compound	space group	system	theory	remark	result
amorphous In-Ga-O with In:Ga = 1:5	-	Ga atom (with a share of the trapped electrons; neighbours O at 1.82, 1.86 and 1.91 Å; nearest metal Ga at 2.43 Å; 1.27 Å from the defect) at an O vacancy (charge 0; the missing O was bonded to 1 In and 2 Ga; nearest metals Ga at 1.3 Å, Ga at 1.8 Å, In at 2.4 Å, Ga at 3.3 Å and Ga at 3.6 Å)	LAK ΔSCF on r2SCAN geometries	not checked against measurements; a learned potential made the glass	ΔBE(Ga 2p) relative to the Ga mean in the defect-free film -1.07 eV
amorphous GeS2 network	-	reaction Ge-S + HCl → Ge-Cl + H-S of one molecule with one Ge-S bond, at the saddle point for breaking a typical 2.22 Å bond between the Ge under attack (4 S neighbors) and the leaving S (2 Ge neighbors, bond angle 106°)	r2SCAN+rVV10	a learned potential made the glass	Bader charge on Ge at the site of attack 1.40 e; q_Bader(leaving S) -0.50 e; Bader charge of the chlorine from the molecule -0.61 e; partial charge (Bader) on the transferred H 0.26 e
interstitial hydrogen in amorphous indium–gallium–tin–zinc oxide, In:Ga:Sn:Zn = 2:1:1:2	-	structure 5, 145 atoms per cell	HSE06 (relaxed in HSE06)	a learned potential made the glass; not checked against measurements; the RPA puts such levels lower in energy	Ec − E(+1/-1) between the ground-state sites of the two charge states (q = -1: hydride only) -1.08 eV; +1/-1 transition level depth below the conduction band edge, from the global-minimum site of each charge state -0.53 eV
SiO2(101) (α-cristobalite, 4.9 single silanols/nm²)	-	band of the Hf-O stretch of OH bonded to Hf (mixed with the bend of OH bonded to Hf; the 3rd highest in wavenumber of 3 such; 2 modes per cell) at the reacting site before the step Hf-O-H* + ZnEt2 → Hf-O-ZnEt* + C2H6 (earlier: HfCl4 binds at O-H and loses Cl as HCl, then H2O replaces the grafted group's Cl with OH, releasing HCl (three times)), in-plane cell area of 1.6 nm²	r2SCAN+rVV10	such values missed their lab check in r2SCAN+rVV10	intensity-weighted mean harmonic frequency 546 cm-1; harmonic frequency of the deuterated isotopologue (D replacing H) 496 cm-1
hydroxylated hexagonal La2O3(0001), with 10.0 OH per nm²	-	band of the antisymmetric La-O stretch of OH bonded to three La (mixed with the bend of OH bonded to three La; one mode per cell) at the reacting site before the step O-H* + SiMe3(NMe2) → O-SiMe3* + HNMe2, 1.2 nm² cell	r2SCAN+rVV10	not checked against measurements; one of several forms of this termination; less sure, as it couples to atoms that were held	surface-normal component of the infrared intensity per cell 1.2 km/mol
AlSb	F-43m	Ga on Al's site at the Al core of the 30° Shockley partial, Burgers vector 1/6⟨112⟩, line along ⟨110⟩, glide plane (111), core structure: glide set, with its core atoms paired along the line, one defect per 17.5 Å of line	DFT-r2SCAN	this method missed its lab check in Si	defect–dislocation interaction energy, attraction counted as positive, Fermi energy 0.14 eV above the valence band edge 0.21 eV; defect–dislocation interaction energy, attraction counted as positive, Fermi energy 1 eV above the valence band edge 0.21 eV
hydroxylated monoclinic HfO2(-111) surface (2.3 terminal OH/nm², 2.3 bridging OH/nm²)	-	N atom (in C10H31N5Ta; bonded to H, 2 C and Ta; donating an H bond to O) of reacted Ta(NMe2)5 (turned into C10H31N5Ta (with H from the slab, on Hf and O)), adsorption density 0.76 nm⁻²	PBEsol ΔSCF on r2SCAN+rVV10 geometries	not checked against measurements; other products may be lower	core-level N 1s binding-energy shift relative to N bonded to 2 C and Ta in gaseous Ta(NMe2)5, a mean over 5 such atoms 1.56 eV
interstitial H in a stack of amorphous HfO2 between Ru(0001) electrodes	-	4.2 Å from the electrode's outer plane at interface 1, in the amorphous HfO2, 10.5×10¹³ per cm²	DFT-r2SCAN	one site in one model; another charge is nearly as low	Bader charge transfer from defect to electrode, in electrons gained by the electrode 0.39; Q_Bader(H) 0.59 e; shortest interatomic distance from the H atom to a bonded neighbor, O 0.970 angstrom
a free-standing (-111) film of 6 cation layers cut from monoclinic (P21/c) Hf0.5Zr0.5O2	-	Hf and Zr in alternate planes, bare, doped with 2 Lu for Hf and 1 O vacancy per 44 Å² cell, dopants in the second cation layer	r2SCAN+rVV10	not checked against measurements; includes a move of the O vacancy to the surface	mean effective coordination number (ECoN) of Lu 6.65; average bond length around lutetium 2.226 angstrom; mean net atomic charge of Lu from Bader analysis 2.12 e; d_min(Lu–Lu) 3.39 angstrom; distance from the O vacancy to the nearest Lu atom 4.66 angstrom; bond-vector change averaged over bonds far from the dopants 0.06 angstrom
AuAl2	Fm-3m	Al-site Cu (Cu_Al)	RPBE on r2SCAN geometries	not checked against measurements	Cu impurity formation energy, referenced to bulk Cu and bulk Al 0.76 eV
bare TiO2(110) in the rutile structure	-	ordered monolayer of the sulfonic acid C4H10O3S (R-SO3H → RSO3* + H*, R = butyl, H* on a surface anion), 2.61 molecules per square nanometre, with 1 in the computational cell	rev-vdW-DF2	sensitive to the slab's thickness	no. of gauche bonds in tails 0 per cell; average number of bonds formed with the substrate 2 per molecule; bond length ⟨r(O_mol–Ti_surf)⟩ 2.14 angstrom
ordered Sc0.125Al0.875N	Cm	Sc-site Pb (Pb_Sc), alloy with an ordered atomic arrangement	DFT-HSE06	a charge may not be stable; this method missed its lab check on levels	PL band width W(300 K) for hole capture by the 0 state 0.65 eV